Computed values

We ran PBEsol on Sc2BiSbS4 in C2 and found that its bulk modulus B is 66 GPa. We ran PBEsol on tetragonal PdRb2H4 in I4/mmm and found that its bulk modulus B is 14 GPa. When trigonal AlBaAs2O8 in P-3m1 is calculated with r2SCAN, the bulk modulus B is 76 GPa. We ran PBEsol on trigonal PbRaTeO6 in P312 and found that its bulk modulus B is 79 GPa. We ran r2SCAN on orthorhombic BiAgPd3Ni3 in Amm2 and found that its bulk modulus B is 152 GPa. We ran PBEsol on rhombohedral Ni2BaSi in R-3m and found that its bulk modulus B is 78 GPa. When rhombohedral Cu3CoYMg in R3m is calculated with SevenNet-l3i5 (machine-learned potential), the bulk modulus B is 112 GPa. We ran SevenNet-l3i5 (machine-learned potential) on monoclinic Ge2Sb3O10 in C2/m and found that its bulk modulus B is 113 GPa.